Computed values

When CaSnF6 (#149) (at p = 16 GPa) is calculated with DFT-r2SCAN, the lattice constant a is 4.694 Å, the lattice constant c is 5.011 Å, the density is 4.738 g/cm³, the mean distance to the nearest neighbour is 1.965 Å, the shortest distance from F to its first shell of neighbours is 1.938 Å and the longest distance from F to its first shell of neighbours is 1.938 Å.